Simulation summary

| Compound | Case | Method | Remark | Result |
|---|---|---|---|---|
| bare TiN(100) slab | reaction C2H2N3* + H2 → triazole + H* at a full inhibitor layer of 1,2,4-triazole (bound by triazole → C2H2N3* + ½ H2; 5.6 per nm²), 1.78 nm² cell, gas at 10 Pa | transition-state theory on optB88-vdW//r²SCAN+rVV10 | r2SCAN+rVV10 missed its lab check on layers' densities and losses; a higher saddle may lie on the way; the loss may only thin the layer; the top comes before the co-reactant splits | log10 of the net rate per site in s⁻¹, ignoring competing reactions (150 °C) -16.5; log10 of the net rate per site in s⁻¹, ignoring competing reactions (250 °C) -11.8; log10 of the net rate per site in s⁻¹, ignoring competing reactions (350 °C) -8.7; log10 of the net rate per site in s⁻¹, ignoring competing reactions (450 °C) -6.4 |
| monoclinic HfO2(001) after amination to coverages of 3.8 nm⁻² bridging NH2 and 3.8 nm⁻² bridging OH | reaction [C6H6N]* + MoO2Cl2 → Cl* + [C6H6N]MoO2Cl at a full inhibitor layer of aniline (bound by aniline + NH2* → C6H6N* + NH3; 3.8 per nm²), less one molecule per cell,, 1.06 nm² cell | ωB97M-V//r²SCAN+rVV10 | not checked against measurements; the slab has a lower form | reaction energy (from the separated reactants to the separated products) 0.59 eV |
| clean (110) facet of W | bis(diethylamino)silane adsorbed on a full inhibitor layer of aniline (bound by aniline → C6H6N* + ½ H2; 2.7 per nm²), 1.48 nm² cell | transition-state theory on optB88-vdW//r²SCAN+rVV10 | not checked against measurements; with estimated vibrations | Arrhenius activation energy of molecular desorption (250 °C) 0.92 eV; log10 of the rate constant of molecular desorption in s⁻¹ (150 °C) 8.0; log10 of the rate constant of molecular desorption in s⁻¹ (250 °C) 10.1; log10 of the rate constant of molecular desorption in s⁻¹ (350 °C) 11.5 |
| bare Ru(0001) | tetrakis(dimethylamido)hafnium adsorbed on a full inhibitor layer of pentanenitrile (bound by BuCN → C5H8N* + ½ H2; 2.5 per nm²), 1.57 nm² cell, gas at 10 Pa | transition-state theory on optB88-vdW//r²SCAN+rVV10 | not checked against measurements; with estimated vibrations | log10 of the equilibrium fractional coverage by the intact molecule, ignoring reactions (250 °C) -6.5 |